First-principles data

## amorphous Al2O3 with 7.2 F per nm², surface Al atom (bonded to 3 O and F, and to Cl of the adsorbate; 1.4 Å below the adsorbate-free surface's top heavy atom) beside intact adsorbed BCl3, coverage 0.90 per nm²
r2SCAN+rVV10 results
remark: one small patch, and a learned potential made the glass; the surface is metastable, as it has a lower form; partly dissociated, with a bond stretched by over 18%; at best metastable, as a reacted form is lower; a bond of the surface opens
minimum bond distance r_min(Al–O): 1.73 Å
max. Al-O bond distance: 1.92 Å
bond length d(Al-F): 1.80 Å
Al–Cl bond length to the adsorbate: 2.25 Å